DFT results

| Formula | Space group | Case | Functional | Minimum Pb–Te interatomic distance in charge state +2 [Å] | Displacement of Pb from the lattice site in charge state +2 [Å] |
|---|---|---|---|---|---|
| ZnTe | F-43m | Pb on Zn's site | r²SCAN+rVV10 | 2.85 | 0.12 |